{"compound": "RuGe4", "space_group": "P3_121", "method": "r2SCAN+rVV10", "remark": "doubtful: the average over energy may be far from the value at the Fermi level itself, and can even change the other way", "density of states within about 0.4 eV of the Fermi energy [states/eV per atom]": 0.400}
{"compound": "CdCs2Si", "space_group": "Cmcm", "method": "hybrid DFT (HSE06)", "remark": "doubtful: it includes the strain energy of another functional's geometry", "enthalpy of formation [eV atom⁻¹]": 0.02}
{"compound": "CoAgCu3", "space_group": "R3m", "system": "-3% biaxial strain in the (0001) plane, other dimensions held", "method": "MACE-MPA-0 (machine-learned potential)", "strain-induced change in total energy [meV atom⁻¹]": 26.52, "direction-averaged in-plane stress σip (positive for tension) [GPa]": -11.81}
{"compound": "Ni2Pd2TiHf2Sb4", "space_group": "Pm", "method": "PET-OMat-S (machine-learned potential)", "V/N [Å3/atom]": 19.5}
{"compound": "MgLu2O4", "space_group": "Cmce", "method": "DFT-LDA", "theoretical smallest direct gap [eV]": 3.616}
{"compound": "Pb2NaLiCl6", "space_group": "R3", "system": "R3 order with 25% unlike pairs", "method": "hybrid DFT (HSE06)", "V/N [Å3/atom]": 27.8}
{"compound": "Sc4SiSe2S", "space_group": "Pmmm", "method": "HISS+SOC", "density of states within about 0.4 eV of the Fermi energy [states/eV per atom]": 0.306}
{"compound": "PtNiF2", "space_group": "R-3m", "system": "+3.6% biaxial strain in the (0001) plane", "method": "rev-vdW-DF2", "V/N [Å3/atom]": 14.9}
{"compound": "Pd4Zr2HfAs4", "space_group": "Pm", "system": "+1.5% uniaxial strain along [001]", "method": "DFT (PBEsol)", "theoretical band gap [eV]": 0.00}
{"compound": "Co3PtNi2", "space_group": "P2/m", "method": "r2SCAN+rVV10", "magnetic moment [Bohr magnetons per atom]": 1.26}
{"compound": "Ta2Se", "space_group": "P4/nmm", "system": "-3% biaxial strain in the (001) plane, other dimensions held", "method": "r2SCAN+D3(BJ)", "density of states within about 0.2 eV of the Fermi energy [states/eV per atom]": 0.642, "direction-averaged in-plane stress σip (positive for tension) [GPa]": -13.29}
{"compound": "PbCs2O2", "space_group": "P-1", "method": "TPSS", "theoretical smallest direct gap [eV]": 1.959}
{"compound": "Y2CoMnCSi2", "space_group": "Cm", "system": "-3% uniaxial strain along [001]", "method": "SevenNet-0 (machine-learned potential)", "strain-induced change in total energy [meV atom⁻¹]": 5.825, "tension-positive uniaxial stress [GPa]": -3.863}
{"compound": "V2TaSi6", "space_group": "C222", "system": "-1.5% biaxial strain in the (001) plane", "method": "DFT (PBEsol)", "density of states within about 0.2 eV of the Fermi energy [states/eV per atom]": 0.512, "strain-induced change in total energy [meV atom⁻¹]": 8.427, "direction-averaged in-plane stress σip (positive for tension) [GPa]": -6.868}
{"compound": "In3Ti2", "space_group": "P4/m", "method": "MACE-MPA-0 (machine-learned potential)", "single-crystal elastic constant C44 [GPa]": 58.15, "νH": 0.290, "longitudinal sound speed in the polycrystalline material [km/s]": 4.439, "isotropic aggregate VS [km/s]": 2.412, "ΘD (elastic) [K]": 295.6}
{"compound": "NiPt4CrP", "space_group": "P4/mmm", "method": "PBEsol+DMFT", "long-time d-shell moment in the paramagnet (maximum over sites) [μ_B]": 3.599, "maximum equal-time d-shell moment [μ_B]": 3.818}